Within HSE06, the (11-20) face of PdCo2La6 in P-31m (film thickness 10.4 Å) is found to have a near-Fermi-level density of states (DOS, window half-width ≈ 0.2 eV) of 0.732 states/eV per atom. The (100) surface of Sr2As in I4/mmm (7.1 Å film) was studied in optB88-vdW (remark: doubtful: it includes the strain energy of another functional's geometry), where its surface energy equals 0.60 J/m2. Within vdW-DF3-opt2, the (10-10) surface of Ti3Co2Au3 in P-62m (17.6 Å film) (remark: doubtful: it includes the strain energy of another functional's geometry) is found to have a surface energy of 2.55 J/m2. Within r²SCAN+rVV10, an O(i)× center in Sn3Se4 in R-3m (calculated in a cell of 28 atoms) is found to have a near-Fermi-level density of states (DOS, window half-width ≈ 0.4 eV) of 0.340 states/eV per atom.